crystal; space group; system; functional; remark; result
trigonal TaMoSSe3; P3m1, no. 156; substitutional chlorine impurity at the sulfur site (Cl(S)), 1 in 4; optB88-vdW; -; electronic density of states near the Fermi level (within about 0.4 eV) 0.272 states/eV per atom
monoclinic KFeSe2(001) surface; C2/c, no. 15; 7.8 Å film; PBE; not the ground state; magnetic moment 0.62 μB/atom
In3Cu5O4; P2; -; SevenNet-0 (machine-learned potential); -; V/N 16.2 Å3/atom
zinc-blende HgS(110) surface; -; 10.4 Å film; PW91; doubtful: it includes the strain energy of another functional's geometry; γ_surf 0.18 J/m²
tetragonal NbCrC(100) surface; P4/nmm, no. 129; 7.7 Å film; r²SCAN; -; work function Φ 3.95 eV
ZrSnSe4; Imma; -; PBE; -; electronic density of states near the Fermi level (within about 0.4 eV) 0.280 states/eV per atom
monoclinic Ru3Pt5; C2/m, no. 12; neutral ruthenium vacancy defect (Vac(Ru)) (next to 5 Pt and 7 Ru), 24-atom cell, Ru-rich; PBEsol; -; ΔEf 1.98 eV
tetragonal TiSnO4(100) surface; I-4m2, no. 119; 3.8 Å film; PBEsol; -; γ_surf 0.67 J/m²
rhombohedral Pb3Si5; R3m, no. 160; -; PBE; -; formation enthalpy 0.38 eV per atom
tetragonal Cd2ZnS2Se; I-4m2, no. 119; neutral cadmium vacancy defect (Vac(Cd)), 30-atom cell; PBEsol+D3(BJ); -; "calculated largest eigenvalue gap in the neighborhood of the Fermi level 0.895 eV; calculated electronic gap between occupied and empty levels 0.895 eV"
zinc-blende Si0.5Ge0.5; F-43m, no. 216; -; MACE-MPA-0 (machine-learned potential); -; "frequency of the highest optical mode at Γ in the computed cell 315.1 cm⁻¹; ΔE_mix vs. Fd-3m Ge and Fd-3m Si 27.19 meV per atom"
In3Ga2As5; I-4m2; (100) surface, 6.4 Å film; LDA; -; IP 4.96 eV